AM05 run on BaCa2Hg4 (Immm) (remark: doubtful: it includes the strain energy of another functional's geometry) finished: E_form = -0.5 eV per atom
DFT-r2SCAN run on CrP2 (P63/mmc) finished: E_form = -0.3 eV per atom
r²SCAN-L run on Cu2H4KRb (F-43m) finished: E_form = -0.2 eV per atom
DFT-PBEsol run on HgSnSTe (P2/m) finished: E_form = -0.2 eV per atom
AM05 run on ScHfAl4 (F-43m) finished: E_form = -0.5 eV per atom
DFT-r2SCAN run on AgInSn (R3m) finished: E_form = 0.1 eV per atom
DFT-PBEsol run on Mg2NiAg (Fm-3m) finished: E_form = -0.1 eV per atom
rev-vdW-DF2 run on Cl2Sr (P-3m1) finished: E_form = -2.6 eV per atom [experimental value: Cl2Sr (Fm-3m): formation enthalpy = -2.86 eV/atom (298 K)]
PET-OMAD-S (machine-learned potential) run on CSn (R3m) finished: E_form = 0.8 eV per atom
DFT (LDA) run on InO4Sb (Cmmm) finished: E_form = -1.7 eV per atom
DFT-r2SCAN run on Co3Mo3Ru2 (Pmm2) (remark: doubtful) finished: E_form = 0.2 eV per atom
DFT-HSE06 run on La6N2Sn3 (I4/mmm) (remark: doubtful: it includes the strain energy of another functional's geometry) finished: E_form = -1.1 eV per atom
TM run on C3Sc2Ti (P-3m1) (remark: doubtful: it includes the strain energy of another functional's geometry) finished: E_form = -0.5 eV per atom
rev-vdW-DF2 run on NbW3S4Se4 (P-6m2) finished: E_form = -0.8 eV per atom
DFT-r2SCAN run on MnWP2 (P63/mmc) (remark: doubtful) finished: E_form = -0.5 eV per atom
DFT-r2SCAN run on Cu2Ge3Se5 (R-3m) finished: E_form = -0.1 eV per atom
DFT-PBEsol run on Ag3Ti2 (I4/mmm) finished: E_form = 0.1 eV per atom
MACE-MPA-0 (machine-learned potential) run on ClCsNa2O (P4/mbm) finished: E_form = -1.4 eV per atom
DFT-PBEsol run on InSnZr (Cmcm) finished: E_form = -0.4 eV per atom
GAM run on In5P2Bi2Sb (C2) finished: E_form = 0.0 eV per atom
SOGGA run on Br6GeSr (R-3m) finished: E_form = -1.2 eV per atom
BEEF-vdW run on Ge2LaPt2Ti (P-3m1) finished: E_form = -0.9 eV per atom
DFT-r2SCAN run on CdCu4Zr (F-43m) finished: E_form = -0.2 eV per atom
AM05 run on Zr3W3Ir2 (Pmm2) (remark: doubtful: it includes the strain energy of another functional's geometry) finished: E_form = -0.2 eV per atom